First-principles data

* Cs2SnBr3I3 [Fmm2], +2.25% biaxial strain in the (001) plane, other dimensions held: DFT-PBE computed lowest direct bandgap 0.671 eV [experimental value: unstrained Cs2SnBr3I3 (cubic, Fm-3m): band gap 1.43 eV]